First-principles data

stannite Cu$_2$HgSnS$_4$, at 8 GPa by GW (G0W0@HSE06) → onset of strong absorption (10 per μm) 1.960 eV, reflectance at 589 nm 29.42 %, refractive index at 589 nm 3.255, extinction coefficient at 589 nm 0.584, refractive index at 193 nm 2.266, extinction coefficient at 193 nm 1.709
tetragonal Ca$_2$TeSe$_2$ (I4/mmm), on the lattice of Ba2TeSe2 by LDA → onset of strong absorption (10 per μm) 2.103 eV, reflectance at 589 nm 35.36 %, refractive index at 589 nm 3.873, extinction coefficient at 589 nm 0.470, refractive index at 193 nm 1.094, extinction coefficient at 193 nm 1.597
MgCd3SeTe3 (P3m1), -3.6% biaxial strain in the (0001) plane by r²SCAN → onset of strong absorption (10 per μm) 2.895 eV, reflectance at 589 nm 23.06 %, refractive index at 589 nm 2.840, extinction coefficient at 589 nm 0.138, refractive index at 193 nm 1.848, extinction coefficient at 193 nm 2.131
orthorhombic CuCd$_2$GaTe$_4$ (Pmn2$_1$) by GW (G0W0@r2SCAN) → onset of strong absorption (10 per μm) 2.300 eV, reflectance at 589 nm 28.21 %, refractive index at 589 nm 3.233, refractive index at 193 nm 1.761, extinction coefficient at 193 nm 2.231
tetragonal Pb$_2$Li$_2$STeF$_2$ (P4mm) by r2SCAN+rVV10 → onset of strong absorption (10 per μm) 3.033 eV, reflectance at 589 nm 23.66 %, refractive index at 589 nm 2.893, extinction coefficient at 589 nm 0.051, refractive index at 193 nm 1.468, extinction coefficient at 193 nm 1.883
monoclinic YO$_2$ (C2/m) by PBEsol → onset of strong absorption (10 per μm) 4.630 eV, reflectance at 589 nm 13.03 %, refractive index at 589 nm 2.130, extinction coefficient at 589 nm 0.000, refractive index at 193 nm 2.577, extinction coefficient at 193 nm 0.675
monoclinic ordered KTe$_{0.75}$Se$_{0.25}$ (Pm) by r²SCAN → onset of strong absorption (10 per μm) 1.837 eV, reflectance at 589 nm 36.23 %, refractive index at 589 nm 2.934, extinction coefficient at 589 nm 1.711, refractive index at 193 nm 1.749, extinction coefficient at 193 nm 1.696
SnAlF5 (Immm) by r²SCAN → onset of strong absorption (10 per μm) 4.510 eV, reflectance at 589 nm 5.964 %, refractive index at 589 nm 1.646, extinction coefficient at 589 nm 0.000, refractive index at 193 nm 1.762, extinction coefficient at 193 nm 0.788
Ag2GeSSe2 (Cmc21) by r²SCAN → onset of strong absorption (10 per μm) 1.551 eV, reflectance at 589 nm 26.43 %, refractive index at 589 nm 2.977, extinction coefficient at 589 nm 0.608, refractive index at 193 nm 2.039, extinction coefficient at 193 nm 1.555
trigonal MnSe (P$\bar{3}$m1), +2% biaxial strain in the (0001) plane by TPSSh → onset of strong absorption (10 per μm) 2.947 eV, reflectance at 589 nm 21.56 %, refractive index at 589 nm 2.734, extinction coefficient at 589 nm 0.000, refractive index at 193 nm 2.215, extinction coefficient at 193 nm 1.191; vs measured: unstrained MnSe (Fm-3m): refractive index 2.83 (long-wavelength limit, n infinity)
cubic Fr$_2$TeCl$_6$ (Fm$\bar{3}$m) by r²SCAN → onset of strong absorption (10 per μm) 3.186 eV, reflectance at 589 nm 12.98 %, refractive index at 589 nm 2.127, extinction coefficient at 589 nm 0.000, refractive index at 193 nm 0.186, extinction coefficient at 193 nm 0.428
trigonal MgAl$_2$SnO$_6$ (P$\bar{3}$m1), at 4.5 GPa by HSE06+D3 → onset of strong absorption (10 per μm) 6.495 eV, reflectance at 589 nm 7.249 %, refractive index at 589 nm 1.737, extinction coefficient at 589 nm 0.013, refractive index at 193 nm 1.924, extinction coefficient at 193 nm 0.144
tetragonal LaBi$_2$O$_4$Cl (P4/mmm), +1% biaxial strain in the (001) plane, other dimensions held by HSE06 → onset of strong absorption (10 per μm) 4.067 eV, reflectance at 589 nm 15.53 %, refractive index at 589 nm 2.301, extinction coefficient at 589 nm 0.000, refractive index at 193 nm 2.753, extinction coefficient at 193 nm 1.287
monoclinic C$_2$H$_3$AuClN (P2$_1$/m) by DD-PBE0 → onset of strong absorption (10 per μm) 5.763 eV, reflectance at 589 nm 8.528 %, refractive index at 589 nm 1.825, extinction coefficient at 589 nm 0.000, refractive index at 193 nm 2.372, extinction coefficient at 193 nm 0.718
CsNbN2 (Fd-3m) by r2SCAN0 → onset of strong absorption (10 per μm) 3.710 eV, reflectance at 589 nm 17.40 %, refractive index at 589 nm 2.431, extinction coefficient at 589 nm 0.000, refractive index at 193 nm 1.746, extinction coefficient at 193 nm 0.679
hexagonal diamond Si by PBEsol → onset of strong absorption (10 per μm) 2.361 eV, reflectance at 589 nm 42.64 %, refractive index at 589 nm 4.756, extinction coefficient at 589 nm 0.177, refractive index at 193 nm 0.797, extinction coefficient at 193 nm 2.695; vs measured: Si (Fd-3m): refractive index 3.4 (infrared)
trigonal RbNiO$_6$I (P312), at 4.5 GPa by PBEsol → onset of strong absorption (10 per μm) 1.618 eV, reflectance at 589 nm 20.77 %, refractive index at 589 nm 2.411, extinction coefficient at 589 nm 0.733, refractive index at 193 nm 1.110, extinction coefficient at 193 nm 0.306
NaCuC2 (P4/mmm) by r²SCAN → onset of strong absorption (10 per μm) 2.028 eV, reflectance at 589 nm 23.00 %, refractive index at 589 nm 2.709, extinction coefficient at 589 nm 0.562, refractive index at 193 nm 1.451, extinction coefficient at 193 nm 0.544
rhombohedral Ca$_6$W$_2$N$_6$O (R$\bar{3}$), at 9 GPa by PBEsol → onset of strong absorption (10 per μm) 1.534 eV, reflectance at 589 nm 25.83 %, refractive index at 589 nm 2.658, extinction coefficient at 589 nm 0.976, refractive index at 193 nm 1.902, extinction coefficient at 193 nm 1.417
CuInSnSe4 (Imma) by r²SCAN → onset of strong absorption (10 per μm) 1.446 eV, reflectance at 589 nm 30.10 %, refractive index at 589 nm 3.293, extinction coefficient at 589 nm 0.644, refractive index at 193 nm 1.685, extinction coefficient at 193 nm 2.178
tetragonal K$_2$HfBr$_5$I (I4mm), on the lattice of Tl2HfBr5I by M11 → onset of strong absorption (10 per μm) 8.864 eV, reflectance at 589 nm 5.998 %, refractive index at 589 nm 1.649, extinction coefficient at 589 nm 0.000, refractive index at 193 nm 1.795, extinction coefficient at 193 nm 0.000
SrAg2GeO4 (I222) by mBEEF → onset of strong absorption (10 per μm) 3.259 eV, reflectance at 589 nm 14.05 %, refractive index at 589 nm 2.191, extinction coefficient at 589 nm 0.119, refractive index at 193 nm 1.687, extinction coefficient at 193 nm 0.847
cubic FrKScAgCl$_6$ (F$\bar{4}$3m) by HSE06 → onset of strong absorption (10 per μm) 5.216 eV, reflectance at 589 nm 7.723 %, refractive index at 589 nm 1.770, extinction coefficient at 589 nm 0.000, refractive index at 193 nm 2.143, extinction coefficient at 193 nm 1.193
triclinic Al$_4$B$_2$N$_2$As$_3$P (P1), at 5 GPa by r²SCAN → onset of strong absorption (10 per μm) 2.826 eV, reflectance at 589 nm 28.44 %, refractive index at 589 nm 3.282, extinction coefficient at 589 nm 0.093, refractive index at 193 nm 2.377, extinction coefficient at 193 nm 2.623